First-principles data

[Au(C5H7O2)(H2O)] in water, linear, singlet, ligand bound by 1 C; ligand, in any protonation state: acetylacetonate | ωB97M-V/SMD//B3LYP-D4 with no outer waters | HOMO energy level (E_HOMO) -9.191 eV | LUMO energy level (E_LUMO, potentially a diffuse state) 0.479 eV | Gibbs energy of solvation in a continuum solvent -99.3 kJ/mol | dipole moment 11.83 D
aqueous [Ru(C2O4)(OH)(H2O)3], octahedral, doublet, ligand bound by 2 carboxyl O; ligand, in any protonation state: oxalate | ωB97M-V/SMD//B3LYP-D4 with no outer waters | HOMO energy level (E_HOMO) -8.905 eV | LUMO energy level (E_LUMO, potentially a diffuse state) -0.336 eV | Gibbs energy of solvation in a continuum solvent -299.3 kJ/mol | dipole moment 25.93 D
[Ce(HO2)(OH)(H2O)5]⁺ dissolved in water, distorted dodecahedral, doublet, ligand bound by 1 O and 1 OH, protonated at coordinated O; ligand, in any protonation state: peroxide | ωB97M-V/SMD//B3LYP-D4 with no outer waters | HOMO energy level (E_HOMO) -8.160 eV | LUMO energy level (E_LUMO, potentially a diffuse state) 0.351 eV | Gibbs energy of solvation in a continuum solvent -408.7 kJ/mol | electric dipole moment with respect to the center of mass 5.08 D
aqueous [VO(H3SiO4)(OH)(H2O)3]⁺, distorted octahedral, singlet, ligand bound by 1 O, protonated at O ×3; ligand, in any protonation state: silicate | ωB97M-V/SMD//B3LYP-D4 with no outer waters | HOMO energy level (E_HOMO) -11.539 eV | LUMO energy level (E_LUMO, potentially a diffuse state) -1.190 eV | Gibbs energy of solvation in a continuum solvent -378.9 kJ/mol | electric dipole moment with respect to the center of mass 15.41 D